First-principles data

crystal	symmetry	case	method	remark	result
MgPb$_{4}$Se$_{5}$ (magnesium lead selenide)	R$\bar{3}$m	-	r2SCAN meta-GGA	-	conduction-band effective mass 0.24 m_0
Pd7AuIn4	P-6m2	-	r2SCAN meta-GGA	-	D$_{calc}$ 11.39 g/cm³; average nearest-neighbor distance 2.696 angstrom; a 4.560 angstrom; c-axis length 11.34 angstrom; mean first-shell distance ⟨R⟩ for the Pd site 2.928 angstrom
Nb-Ag-Pd compound Nb$_{6}$AgPd$_{3}$	Amm2	-	PET-OMat-S (machine-learned potential)	without LO-TO splitting	highest Γ-point phonon frequency 223 1/cm
W-Fe-Ni compound WFeNi$_{6}$	P4/mmm	P = 2.5 GPa	DFT (PBEsol)	-	change in cell volume -1.006 %